Simulation summary

## a-InGaZnO$_4$ at a low density of 5.24 g/cm³, O atom (bonded to 1 In, 1 Ga and 2 Zn; to 2 In and 2 Zn without the defect; 2.44 Å from the defect) at an O vacancy holding two H (charge +2; as one H on metal and a hydroxyl; the missing O was bonded to 2 Ga and 1 Zn; nearest metals Ga at 1.9 Å, Ga at 1.9 Å, Zn at 2.6 Å, In at 3.6 Å and Ga at 3.8 Å)
HSE06 on r²SCAN geometries results
remark: such values missed their lab check; a learned potential made the glass
C_Q (e²qQ/h) of ¹⁷O: 2.77 MHz

## non-crystalline In–Ga–Zn oxide with [In]:[Ga]:[Zn] = 1:4:1, O atom (bonded to 2 Ga and 1 Zn; 2.79 Å from the defect) at interstitial H (charge -1; as H on metal; nearest metals Ga at 1.6 Å, Ga at 2.2 Å, Ga at 3.2 Å, Ga at 3.3 Å and In at 3.4 Å)
r²SCAN results
remark: such values missed their lab check; a learned potential made the glass; usually not the lowest form at this charge; includes a lasting rearrangement of the glass
C_Q (e²qQ/h) of ¹⁷O: 5.69 MHz
η (EFG): 0.41

## amorphous In-Ga-Zn oxide (In:Ga:Zn = 2:1:2), O atom (bonded to 3 In and 1 Ga; 3.33 Å from the defect) at an O vacancy (charge +2; the missing O was bonded to 2 In and 1 Zn; nearest metals In at 2.1 Å, In at 2.4 Å, Zn at 2.7 Å, Ga at 3.1 Å and Zn at 3.4 Å)
HSE06 on r²SCAN geometries results
remark: such values missed their lab check; a learned potential made the glass
C_Q (e²qQ/h) of ¹⁷O: -1.42 MHz

## In$_2$O$_3$ with an amorphous structure, O atom (bonded to 3 In; 2.52 Å from the defect) at interstitial H (charge -1; as H on metal; nearest metals In at 1.9 Å, In at 2.0 Å, In at 2.8 Å, In at 2.8 Å and In at 3.1 Å)
HSE06 on r²SCAN geometries results
remark: such values missed their lab check; a learned potential made the glass; usually not the lowest form at this charge; includes a lasting rearrangement of the glass
C_Q (e²qQ/h) of ¹⁷O: 4.26 MHz